{"formula": "clean Pt(111) vs. amorphous SiO₂ with 4.1 OH/nm²", "case": "initial uptake of HfCl4 after the inhibitor bis(dimethylamino)dimethylsilane (100 Pa; a full layer wherever it stays), partial pressure of the precursor: 10 Pa", "xc": "transition-state theory on r2SCAN+rVV10 (no better than guessing on published processes)", "remark": "this method missed its lab check on sticking probabilities; first steps on ideal surfaces, not a film's selectivity; one patch of a glass that a learned potential made; the slab has a lower form; this approach missed its lab check on selectivity; uptake on Pt(111) may be too high; uptake on SiO2 is rough", "base-10 logarithm of the uptake rate on Pt(111) relative to SiO₂ at 150 °C": 0.0, "base-10 logarithm of the uptake rate on Pt(111) relative to SiO₂ at 250 °C": 0.2, "base-10 logarithm of the uptake rate on Pt(111) relative to SiO₂ at 350 °C": 0.7}
{"formula": "interstitial O at the asymmetric 53-degree grain boundary (12 -10 -2 3)/(-4 -6 10 13) in hcp Ru", "case": "MLIP stability rank 47/161 (rank 1 most stable), solute coverage 0.77 atoms/nm²", "xc": "PBEsol + Landauer transport", "remark": "the same calculation in r2SCAN missed its lab check on pure metals' clean boundaries", "solute-induced increase in specific grain boundary resistance [fΩ m²]": 0.051, "AR [fΩ m²]": 0.838, "averaged electron reflection probability from the (12 -10 -2 3)-oriented grain [%]": 53.5, "averaged electron reflection probability from the (-4 -6 10 13)-oriented grain [%]": 60.4, "specific Landauer conductance (per unit area) [×10¹⁵ S/m²]": 0.6794}
{"formula": "aqueous conversion of [Cu(SO4)(OH)(H2O)3]⁻ (square pyramidal, doublet, ligand bound by 1 sulfuryl O) to [Cu(SO4)(OH)(H2O)2]⁻ (square planar, doublet, ligand bound by 1 sulfuryl O)", "case": "balanced by liquid water; ligand, in any protonation state: sulfate", "xc": "LC-ωPBE-D3(BJ)/SMD//B3LYP-D4 with no outer waters", "remark": "not checked against measurements", "standard Gibbs energy change (ΔG°, 25 °C) [kJ mol⁻¹]": 1.7}
{"formula": "atomic O adsorbed on Rh(111) precovered with 1.9 acac per nm²", "case": "1.57 nm² cell, acac: acetylacetonate", "xc": "r2SCAN+rVV10//rev-vdW-DF2", "remark": "the same calculation in rev-vdW-DF2 missed its lab check on clean surfaces; the slab's lower magnetic state isn't used", "formation energy relative to H₂O(g) and H₂(g) [eV]": 0.22}
{"formula": "bare W(110) surface", "case": "reaction MoO2Cl2 → MoO2Cl* + Cl* at a full inhibitor layer of bis(dimethylamino)dimethylsilane (bound by SiMe2(NMe2)2 → SiC4H12N* + C2H6N*; 1.3 per nm²), 10 Pa gas pressure, 1.48 nm² cell", "xc": "transition-state theory on rev-vdW-DF2//r2SCAN+rVV10", "remark": "not checked against measurements; an upper limit; other bonds change too; with estimated vibrations", "log10 of net reaction events per site per second at 250 °C, disregarding competing reactions": 4.2, "log10 of net reaction events per site per second at 400 °C, disregarding competing reactions": 4.2, "log10 of net reaction events per site per second at 550 °C, disregarding competing reactions": 4.1}
{"formula": "gallium zinc oxide (amorphous, 1 Ga per 1 Zn)", "case": "Zn atom (bonded to 4 O; 2.81 Å from the defect) at an O vacancy holding two H (charge +2; as one H on metal and a hydroxyl; the missing O was bonded to 2 Ga and 1 Zn; nearest metals Ga at 1.7 Å, Ga at 2.1 Å, Zn at 2.2 Å, Zn at 3.3 Å and Zn at 3.5 Å)", "xc": "r2SCAN meta-GGA", "remark": "such values missed their lab check; a learned potential made the glass", "⁶⁷Zn NQCC (C_Q) [MHz]": 31.0, "η_Q": 0.48}
{"formula": "gas-phase formation of MoH(O)F₃ and BH₂F from MoOF₄ and BH₃ via ligand exchange", "xc": "ωB97X-D3(BJ)", "new B–F bond length in the second product [Å]": 1.32, "B-F Mayer BO (bond formed, product 2)": 1.21, "Hirshfeld charge on B in the second product [e]": 0.26}
{"formula": "β-Ga₂O₃", "sg": "C2/m", "case": "Ga interstitial, overall spin moment 1 μB when the defect charge is +2, 0 μB when it is +1", "xc": "r2SCAN meta-GGA", "remark": "one charge is never the lowest (negative U); the host also self-traps holes; from an extrapolated curve; such barriers missed their lab check, and real ones can be far lower", "nonradiative hole capture barrier in the Marcus approximation, charge state +1 before capture [eV]": 0.82}
{"formula": "non-crystalline In–Ga–Zn oxide with [In]:[Ga]:[Zn] = 2:1:2", "case": "Zn atom (neighbours O at 1.90, 2.03 and 2.06 Å; nearest metal Zn at 2.61 Å; 2.2 Å from the defect) at an O vacancy (charge +1; the missing O was bonded to 1 In, 1 Ga and 1 Zn; nearest metals In at 2.1 Å, Zn at 2.2 Å, Ga at 2.5 Å, Zn at 3.4 Å and Zn at 3.5 Å)", "xc": "HSE06 on r2SCAN geometries", "remark": "not checked against measurements; a learned potential made the glass; it may ionize in a larger cell; the isotropic part lacks core polarization; this form is never the stable one in HSE06", "A_iso(⁶⁷Zn) [MHz]": 152, "⁶⁷Zn hyperfine tensor eigenvalue closest to zero [MHz]": 145, "intermediate-magnitude ⁶⁷Zn A-tensor principal component [MHz]": 145, "⁶⁷Zn hyperfine principal value (largest in magnitude) [MHz]": 166}
{"formula": "wurtzite ZnO", "case": "substitutional As on the Zn site, defect charge of +1", "xc": "HSE06 hybrid DFT", "on-site force constant of As along the softest direction [eV/Å²]": 19.4, "on-site force constant of As along the intermediate principal axis [eV/Å²]": 20.0, "on-site IFC of As (stiffest axis) [eV/Å²]": 22.2}
{"formula": "a-Ta₂O₅ with 4.7 surface OH sites per nm²", "case": "band of the Ta-O stretch of OH bonded to Ta (the higher in wavenumber of 2 such; 3 modes per cell), 1.3 nm² supercell", "xc": "r2SCAN+rVV10", "remark": "one small patch, and a learned potential made the glass", "average bond length for the stretching mode [Å]": 1.901, "Cartesian force constant of the bonded pair projected onto the bond axis [eV/Å²]": 22.9, "assigned motion's contribution to the vibrational band [%]": 75}
{"formula": "hydroxylated m-HfO₂(1̄11) with terminal and bridging OH coverages of 2.3 and 2.3 nm⁻²", "case": "surface O atom (bonded to 2 H and Hf; donating an H bond to Cl; 0.4 Å above the adsorbate-free surface's top heavy atom) beside intact adsorbed TaCl5, adsorbate coverage of 0.76 per nm²", "xc": "r2SCAN+rVV10", "remark": "a bond of the surface opens", "d_O-H [Å]": 0.97, "d_O-Hf [Å]": 2.26, "length of the hydrogen bond donated to chlorine, measured between H and the acceptor [Å]": 2.18}
{"formula": "encounter complex of Pt(CH₃)₂(CO) and HCl en route to the oxidative-addition product PtH(CH₃)₂Cl(CO) in the gas phase", "case": "2S+1 = 1", "xc": "ωB97X-D3(BJ)", "Cl-H bond length (bond that breaks during the reaction) [Å]": 1.29, "MBO of the Cl–H bond that breaks in the reaction": 0.94, "platinum–chlorine distance for the bond that the reaction forms [Å]": 2.53, "Mayer bond order of the Pt–Cl bond formed in the reaction": 0.28, "platinum–hydrogen distance for the bond that the reaction forms [Å]": 2.94, "Mayer bond order of the Pt–H bond formed in the reaction": 0.00}
{"formula": "reaction TaF₅(AsH₃)(g) → TaF₄(AsH₃)(g) + F(g)", "xc": "PBE0-D3(BJ)//ωB97X-D3(BJ)", "remark": "not checked against measurements", "bond dissociation energy D_0 [eV]": 6.03}
{"formula": "AlCl3 adsorbed on Ge(100)-(2×1), with one Cl on each dimer atom", "case": "coverage 0.78 per nm², intact", "xc": "RPBE-D3//r2SCAN+rVV10", "remark": "not checked against measurements", "E(adsorbate/surface) − E(surface) − ½E(Al₂Cl₆) [eV]": 0.19}
{"formula": "gaseous Si(vinyl)F3", "case": "name: trifluoro(vinyl)silane", "xc": "CCSD(T)//ωB97X-D3(BJ)", "remark": "not checked against measurements", "vertical ionization energy [eV]": 11.53, "ionization energy (adiabatic) [eV]": 10.77}